DFT results

Calculations on F solute atom in the Σ9 (221)/[1$\bar{1}$0] symmetric tilt GB of face-centred cubic Ir (substituting for Ir 0.6 Å from the boundary plane, one solute atom per 0.89 nm²) with r2SCAN (remark: this method missed its lab check) yield a segregation energy from a substitutional site in bulk Ir (negative if bound) of -1.25 eV.
With r2SCAN, we obtain for Co at the coincidence interface of Ir(111) with Ti-terminated TiN(111) (substituting on the most compressed Ir site, one solute atom per 1.02 nm², matched at 16:13 surface cells, rotated by 13.9°, TiN strained by 0.8% and 0.8%) (remark: not checked against measurements; an idealized interface, with no sites tried inside the TiN) a segregation energy from a substitutional site in bulk Ir (negative if bound) of -0.10 eV.